DFT results

formula & symmetry & system & method & remark & result & observed \\
\hline
Mg$_2$Si & Fm-3m & ε_[111] = +0.8%, uniaxial & GGA-PBEsol & - & shear modulus (Hill average) 43.94 GPa; Young's modulus (Hill average) 104.0 GPa; energy relative to the unstrained cell 0.430 meV/atom; uniaxial stress, positive in tension 0.835 GPa; Poisson's ratio (Hill average) 0.184; longitudinal speed of sound in a polycrystal 7.522 km/s & unstrained Mg2Si (Fm-3m): shear modulus 47.6 GPa (Voigt average from measured stiffnesses), Poisson's ratio 0.18; unstrained Mg2Si (antifluorite, Fm-3m): Young's modulus 120 GPa \\
KSnP & P6$_3$mc & - & LDA & - & elastic Debye temperature 263.9 K & - \\
In$_2$GaP$_3$ & I-4m2 & - & GGA-PBEsol & - & mean electron mass 0.07 electron masses & - \\
In$_2$GaN$_3$ & I-4m2 & - & GGA-PBEsol & doubtful: the gap is so narrow that the bands may be crossed or inverted & calculated smallest direct gap 0.017 eV & - \\